Q: What does r²SCAN give for the tetragonal CaCu4Sn2(310) surface (No. 140)?
A: The electron work function is 4.12 eV.

Task: estimate the r2SCAN+rVV10 result for the orthorhombic HfNb2C2(011) surface (No. 71).
Answer: electron work function 3.66 eV

Task: estimate the r²SCAN result for the (112) surface of MnAl3 (I4/mmm).
Answer: electron work function 4.25 eV

Q: What does r²SCAN give for the (001) surface of Lu2CoAl4Ge2 (I4/mmm) (no spin)?
A: The electron work function is 2.95 eV.

Q: What does r²SCAN give for the (221) surface of L12 MnPd3 (Pm-3m)?
A: The electron work function is 4.59 eV.

Q: What does RPBE give for the (110) surface of In2SbSe (P4/mmm)?
A: The electron work function is 4.30 eV.

Task: estimate the r²SCAN result for the CrB-type TaB(001) surface.
Answer: electron work function 3.60 eV
In experiments on TaB (Cmcm), the work function is 2.89 eV.

Task: estimate the r²SCAN result for the rhombohedral PbTiS2(01-15) surface (No. 166).
Answer: electron work function 4.47 eV

Task: estimate the r²SCAN result for the cubic Na3Ir4Ge4(110) surface (No. 217).
Answer: electron work function 3.36 eV

Task: estimate the r²SCAN result for the trigonal TiIrZn(01-11) surface (No. 164).
Answer: electron work function 3.77 eV

Q: What does r2SCAN+rVV10 give for the hexagonal BaPt(20-21) surface (No. 194)?
A: The electron work function is 2.35 eV.

Q: What does r²SCAN give for the orthorhombic Pd4InSb(111) surface (No. 62)?
A: The electron work function is 4.55 eV.

Q: What does r²SCAN give for the hexagonal LaIr(21-30) surface (No. 194)?
A: The electron work function is 2.52 eV.

Task: estimate the r²SCAN result for the (21-32) surface of MgNb2Ru3 (P-3m1).
Answer: electron work function 3.76 eV

Task: estimate the r²SCAN result for the tetragonal Mn2Ga3(210) surface (No. 83).
Answer: electron work function 4.53 eV

Task: estimate the r²SCAN result for the tetragonal PbLaO(101) surface (No. 129).
Answer: electron work function 3.11 eV

Task: estimate the r2SCAN+rVV10 result for the α-Hg(12-32) surface.
Answer: electron work function 4.37 eV
As measured, Hg (solid, R-3m) has a work function of 4.49 eV.

Task: estimate the r²SCAN result for the tetragonal LaIrSi3(100) surface (No. 107).
Answer: electron work function 4.02 eV

Task: estimate the r²SCAN result for the FeB-type LaCu(210) surface.
Answer: electron work function 3.01 eV

Task: estimate the PBEsol result for the rhombohedral PtB(10-17) surface (No. 166).
Answer: electron work function 4.37 eV

Q: What does r2SCAN+rVV10 give for the tetragonal Ca2FeRuSi2(001) surface (No. 115)?
A: The electron work function is 2.42 eV.

Q: What does r²SCAN give for the hexagonal Zr4Zn3(10-13) surface (No. 191)?
A: The electron work function is 3.69 eV.

Task: estimate the r²SCAN result for the hexagonal Tc3Co(0001) surface (No. 194).
Answer: electron work function 4.96 eV

Task: estimate the r²SCAN result for the orthorhombic Pd5GaAl2(130) surface (No. 65).
Answer: electron work function 4.29 eV

Q: What does r²SCAN give for the (11-20) surface of Ba5Cr5O14 (P-3m1)?
A: The electron work function is 3.68 eV.

Q: What does r²SCAN give for the (100) surface of ThNi2P2 (P4/nmm) (no spin)?
A: The electron work function is 3.97 eV.

Q: What does r²SCAN give for the (010) surface of Sc2Zr3Ge4 (Pnma)?
A: The electron work function is 4.82 eV.

Task: estimate the r²SCAN result for the tetragonal ScAgAl5(113) surface (No. 123).
Answer: electron work function 4.28 eV

Task: estimate the r²SCAN result for the tetragonal Ti2ZnGa(111) surface (No. 123).
Answer: electron work function 4.29 eV

Task: estimate the r²SCAN result for the orthorhombic GdMg2Co(010) surface (No. 63).
Answer: electron work function 3.05 eV

Q: What does r2SCAN+rVV10 give for the rhombohedral MgZr2(10-11) surface (No. 166)?
A: The electron work function is 3.83 eV.

Task: estimate the r²SCAN result for the tetragonal Zr4CoPd(310) surface (No. 97).
Answer: electron work function 3.66 eV